Simulation summary

* Ti₃Ru (#225): BEEF-vdW total magnetic moment per atom 0.60 μB/atom
* L12 FePt₃: HSE (remark: not the ground state) total magnetic moment per atom 1.33 μB/atom [experiment: FePt3 (disordered fcc, Fm-3m): saturation moment per atom = 1 μB (disordered by cold working, low temperature)]
* CuNiO2 (C2/m), +0.5% biaxial strain in the (001) plane: r2SCAN+SOC (remark: doubtful) total magnetic moment per atom 0.25 μB/atom
* dimanganese arsenide (#129), uniaxially strained by +3% along [100]: LDA total magnetic moment per atom 1.80 μB/atom
* Fe₆BGe₂ (#189): LDA total magnetic moment per atom 1.36 μB/atom
* YCr₂Ga₂C (#123): optB88-vdW+SOC total magnetic moment per atom 0.42 μB/atom
* VAu₄ (#12): HISS total magnetic moment per atom 0.00 μB/atom [experiment: VAu4 (phase not stated): saturation moment per atom = 0.166 μB (4.2 K, at 44 kOe, ordered by annealing under compression)]
* TiBiS₂ (#187), +3.6% shear deformation between [112̄0] and [0001]: WC total magnetic moment per atom 0.05 μB/atom
* TiV₃O₆ (#146): r2SCAN+rVV10 total magnetic moment per atom 0.70 μB/atom
* V₂TiMoS₈ (#25): LAK total magnetic moment per atom 0.14 μB/atom
* FeIr₃Al₂ (#164): r2SCAN+rVV10 total magnetic moment per atom 0.74 μB/atom
* Ca₂GdO₃ (#164): r²SCAN (remark: not the ground state) total magnetic moment per atom 1.20 μB/atom
* ZrMn2O6 (P-31m), at 7.5 GPa: r2SCAN0 (remark: not the ground state) total magnetic moment per atom 0.67 μB/atom
* Sc₂Co₃Pt (#166): GGA-PBEsol total magnetic moment per atom 0.45 μB/atom
* cubic antiperovskite manganese copper nitride: GGA-PBEsol (remark: not the ground state) total magnetic moment per atom 0.96 μB/atom
* V₂MoS₅Te (#156): N12 total magnetic moment per atom 0.16 μB/atom
* BaOsAsO₆ (#149): r2SCAN+rVV10 (remark: not the ground state) total magnetic moment per atom 0.33 μB/atom
* FeGa₂Se₄ (#82): vdW-DF2 total magnetic moment per atom 0.57 μB/atom
* LaFe₂ (#227): LDA total magnetic moment per atom 1.01 μB/atom
* Co₂PtNi₂ (#12): HSE total magnetic moment per atom 1.26 μB/atom
* Co4GaAlSn2 (Pmmm): r²SCAN total magnetic moment per atom 0.37 μB/atom
* NiPt₃ (#47): r2SCAN+rVV10 total magnetic moment per atom 0.52 μB/atom
* Heusler MnPd₂In: LDA (VWN) total magnetic moment per atom 1.04 μB/atom
* Mn₃B₄ (#71): GGA-PBEsol total magnetic moment per atom 0.65 μB/atom